Computed values

Q: What does r²SCAN+rVV10 give for a film of rhombohedral CsICl2(10-11) on tetragonal HgCdTe2(112) [zincblende (110)]?
A: The W_sep is 0.476 J/m², the shortest interatomic distance across the interface is 2.49 Å and the dipole-induced potential shift at the interface is 0.930 eV.

Q: What does r²SCAN+rVV10 give for a film of tetragonal GeO2(110) on tetragonal CuInS2(101)?
A: The W_sep is 1.02 J/m², the shortest interatomic distance across the interface is 2.21 Å and the dipole-induced potential shift at the interface is 0.865 eV.

Task: estimate the r²SCAN+rVV10 result for R-3m KDyS2(10-14) on Pnma Sb2Se3(100), fit 2.
Answer: W_sep 0.284 J/m², shortest interatomic distance across the interface 3.03 Å and dipole-induced potential shift at the interface -0.138 eV

Q: What does r²SCAN+rVV10 give for a film of PuBr3-type DyCl3(010) on monoclinic Bi2In4S9(100)?
A: The W_sep is 0.165 J/m², the shortest interatomic distance across the interface is 3.51 Å and the dipole-induced potential shift at the interface is -0.359 eV.

Task: estimate the r²SCAN+rVV10 result for a film of orthorhombic SrZnO2(001) on hexagonal InGaO3(10-10), lattice match 2.
Answer: W_sep 1.73 J/m², shortest interatomic distance across the interface 1.84 Å and dipole-induced potential shift at the interface -0.542 eV

Q: What does r²SCAN+rVV10 give for P63/mmc V2GaC(0001) on Pnnm CrB4(001)?
A: The W_sep is 4.94 J/m², the shortest interatomic distance across the interface is 2.12 Å and the contact potential difference Φ(V2GaC) − Φ(CrB4) is -0.0272 eV.

Q: What does r²SCAN+rVV10 give for a film of fcc Pt(111) on rhombohedral Bi2Te3(0001) (remark: this method failed a lab check: work of separation)?
A: The W_sep is 1.59 J/m².

Q: What does r²SCAN+rVV10 give for a film of orthorhombic GeSe(001) on zinc-blende ZnTe(110)?
A: The W_sep is 0.260 J/m², the shortest interatomic distance across the interface is 2.50 Å and the dipole-induced potential shift at the interface is -0.0794 eV.

Task: estimate the r²SCAN+rVV10 result for Fm-3m CaO(100) on P42/mnm TiO2(100).
Answer: W_sep 0.387 J/m², shortest interatomic distance across the interface 2.56 Å and dipole-induced potential shift at the interface -1.04 eV

Q: What does r²SCAN+rVV10 give for a film of TiO2(100) [P4_2/mnm] on tetragonal MnO2(100)?
A: The W_sep is 3.00 J/m², the shortest interatomic distance across the interface is 1.89 Å and the dipole-induced potential shift at the interface is -0.189 eV.

Task: estimate the r²SCAN+rVV10 result for I-42d AgInSe2(110) on F-43m InAs(110).
Answer: W_sep 1.11 J/m², shortest interatomic distance across the interface 2.53 Å and dipole-induced potential shift at the interface 0.351 eV

Task: estimate the r²SCAN+rVV10 result for a film of hexagonal Zr(0001) on monoclinic LaTaO4(100) (remark: this method failed a lab check: work of separation).
Answer: W_sep 1.96 J/m²

Task: estimate the r²SCAN+rVV10 result for a film of hexagonal NiSb(10-11) on cubic SiC2N4(110) (remark: this method failed a lab check: work of separation).
Answer: W_sep 0.538 J/m²

Task: estimate the r²SCAN+rVV10 result for a film of hcp Er(0001) on monoclinic Y2Si2O7(010) (remark: this method failed a lab check: work of separation).
Answer: W_sep 1.80 J/m²